DFT results

hexagonal HgS (space group P6_3mc), uniaxial [11-20] strain of -2%
functional: PBEsol
lattice parameter along the a axis: 4.173 Å
unit-cell edge length c: 34.13 Å
calculated density: 7.624 g/cm³
⟨d_NN⟩: 2.540 Å
smallest first-neighbour distance of mercury: 2.538 Å
longest Hg bond length in the first coordination shell: 2.549 Å
experiment: unstrained HgS (trigonal, red, P3121): density = 8.1 g/cm³ (293 K)

tetragonal ordered Hf0.25Zr0.75O2 (space group I-42m), uniaxial [110] strain of +1%
functional: PBEsol
lattice parameter along the a axis: 5.071 Å
unit-cell edge length c: 10.32 Å
calculated density: 7.260 g/cm³
⟨d_NN⟩: 2.068 Å
smallest first-neighbour distance of zirconium: 2.069 Å
longest Zr bond length in the first coordination shell: 2.090 Å

trigonal TiSi3C4 (space group P3m1), +1.6% (0001) biaxial strain
functional: PBEsol
lattice parameter along the a axis: 3.172 Å
unit-cell edge length c: 20.60 Å
calculated density: 3.333 g/cm³
⟨d_NN⟩: 1.917 Å
smallest first-neighbour distance of titanium: 1.972 Å
longest Ti bond length in the first coordination shell: 2.068 Å

beta-Sn (space group I41/amd), -1% biaxial strain in the (001) plane
functional: PBEsol
lattice parameter along the a axis: 5.770 Å
unit-cell edge length c: 3.182 Å
calculated density: 7.442 g/cm³
⟨d_NN⟩: 2.993 Å
smallest first-neighbour distance of tin: 2.993 Å
longest Sn bond length in the first coordination shell: 3.182 Å
experiment: unstrained Sn (body-centred tetragonal, I41/amd): density = 7.28 g/cm³; unstrained Sn (β-Sn, I41/amd): a = 5.83, c = 3.182 Å (polycrystal, matrix phase in melt-spun Sn-3.5Ag alloy, X-ray diffraction)